First-principles data

Calculations on strontium scandium nickel arsenide (Sr₂ScNi₃As₄) (#115) with r²SCAN yield a D(EF) of 0.40 per eV per atom. With r²SCAN, we obtain for MgHf₃Ru₄ intermetallic (#123) a D(EF) of 0.41 per eV per atom. With r²SCAN, we obtain for Hf₂PdCu₃Al₂ intermetallic (#115) a D(EF) of 0.23 per eV per atom. With r²SCAN, we obtain for Sr₂PtCuGa₄ intermetallic (#38) a D(EF) of 0.42 per eV per atom.